Q: What does HSE12s give for PtAu [Pmmn]?
A: The average DOS within approximately ±0.4 eV of the Fermi level is 0.644 states/eV per atom.

Q: What does PBEsol give for V2CoNi3 [C2, #5]?
A: The cell volume per atom is 10.9 Å^3/atom.